DFT results

HSE06 predicts that Zr3RhCu2Al3 (P-62m) has a mean density of states in a window of roughly ±0.4 eV centred on EF of 0.545 states/eV per atom, a Hill-averaged shear modulus GH of 66.24 GPa, an E_Hill of 170.9 GPa, an elastic stiffness constant C11 of 210.9 GPa, an elastic stiffness constant C12 of 91.24 GPa and an elastic stiffness constant C13 of 109.6 GPa.

PBEsol gives a Bi substitutional on Ta in L21 TaCo₂Al (1-in-8 replacement) a mean density of states in a window of roughly ±0.4 eV centred on EF of 0.675 states/eV per atom, a degree of spin polarisation around EF of -12.70 %, a total spin moment per cell of 13.31 μ_B and a highest spin magnetic moment among all atomic sites of 0.944 μ_B.